Computed values

BaC2 [P6/mmm]
functional: PW91
mean atomic volume: 12.7 Å³/atom